Simulation summary

When Ge-site Ni (Ni_{Ge}) in alpha-GeTe is calculated with r2SCAN+rVV10, the QTAIM charge of the Ni atom with the defect in the 0 charge state is 0.46 e and the QTAIM charge of the Ni atom with the defect in the -2 charge state is -0.04 e.
We ran r²SCAN on B-site Ni (Ni_{B}) in cubic BP and found that its QTAIM charge of the Ni atom with the defect in the +1 charge state is 0.08 e, its QTAIM charge of the Ni atom with the defect in the 0 charge state is 0.04 e and its QTAIM charge of the Ni atom with the defect in the -2 charge state is -0.09 e.
When a top Ni atom (originally bonded to 5 Cl) carrying 2 PMe3 on (10-14) NiCl₂ (1.44 nm² cell) is calculated with r2SCAN+rVV10 (remark: another spin state is close in energy), the QTAIM charge of the Ni atom is 0.51 e, the total net charge on the ligands (Bader) is 0.81 e, the displacement of the Ni atom away from the surface is 2.04 angstrom, the smallest bond length linking the nickel atom to the surface is 2.24 angstrom and the remaining surface coordination of the Ni atom, ligands excluded is 2.
When Ga-site Ni (Ni_{Ga}) in gallium phosphide GaP is calculated with r²SCAN, the QTAIM charge of the Ni atom with the defect in the 0 charge state is 0.45 e, the QTAIM charge of the Ni atom with the defect in the -1 charge state is 0.39 e, the QTAIM charge of the Ni atom with the defect in the -2 charge state is 0.21 e and the QTAIM charge of the Ni atom with the defect in the -3 charge state is 0.03 e.